Calculated properties

PtSbSr (space group P-6m2, #187)
functional: DFT-PBEsol
remark: doubtful: two programs disagree under PBEsol
ρ_ph(300 K) in the ab plane: 20.83 μΩ-cm
c-axis resistivity due to electron-phonon scattering at 300 K: 107.2 μΩ-cm
EPC constant λ: 0.579

AlB2-type B2Zr (space group P6/mmm, #191)
functional: DFT-r2SCAN
ρ_ph(300 K) in the ab plane: 4.866 μΩ-cm
EPC constant λ: 0.126
mean free path of electrons at 300 K: 46.83 nm
lab value: resistivity 9.2 μΩ cm (298 K)

CuIrSi2Zn4 (space group P-6m2, #187)
functional: DFT-PBEsol
remark: doubtful
ρ_ph(300 K) in the ab plane: 16.83 μΩ-cm
c-axis resistivity due to electron-phonon scattering at 300 K: 90.68 μΩ-cm
EPC constant λ: 0.854
mean free path of electrons at 300 K: 7.015 nm

Pd2SbSc (space group I4/mmm, #139)
functional: DFT-r2SCAN
remark: doubtful
ρ_ph(300 K) in the ab plane: 119.5 μΩ-cm
c-axis resistivity due to electron-phonon scattering at 300 K: 86.77 μΩ-cm
EPC constant λ: 0.340
mean free path of electrons at 300 K: 6.856 nm

Au2PdZn (space group P4mm, #99)
functional: DFT-r2SCAN
ρ_ph(300 K) in the ab plane: 5.992 μΩ-cm
c-axis resistivity due to electron-phonon scattering at 300 K: 5.564 μΩ-cm
EPC constant λ: 0.272
mean free path of electrons at 300 K: 19.06 nm

Zr2O (space group P-3m1)
functional: DFT-PBEsol
ρ_ph(300 K) in the ab plane: 42.23 μΩ-cm
c-axis resistivity due to electron-phonon scattering at 300 K: 17.17 μΩ-cm
EPC constant λ: 0.424
mean free path of electrons at 300 K: 6.506 nm

Ag3Mg (space group P63/mmc, #194), on the lattice of PdAg3
functional: DFT-PBEsol
ρ_ph(300 K) in the ab plane: 3.241 μΩ-cm
c-axis resistivity due to electron-phonon scattering at 300 K: 2.331 μΩ-cm
EPC constant λ: 0.149
mean free path of electrons at 300 K: 35.95 nm

SrPt2ZnCd (space group I-4m2), on the lattice of SrPt2ZnIn
functional: DFT-PBEsol
ρ_ph(300 K) in the ab plane: 17.11 μΩ-cm
c-axis resistivity due to electron-phonon scattering at 300 K: 9.900 μΩ-cm
EPC constant λ: 0.302
mean free path of electrons at 300 K: 11.90 nm